Calculated properties

According to HSE, a vacancy of O next to a vacancy of Zr in monoclinic ZrO2 [P21/c] (charge -1, spin 1/2, on the O site with 3 Zr at a mean 2.09 Å, about C1 symmetry, nucleus: Zr with 7 O at 2.05 to 2.27 Å, 4.63 Å from the atom with the most spin) (remark: this charge is never the stable one) has a C_Q(⁹¹Zr) of -24.2 MHz, a η_Q of 0.24, a net spin within the atom's Voronoi cell of 0.002 electrons and a d-orbital spin population in the atom's PAW sphere of 0.001 electrons.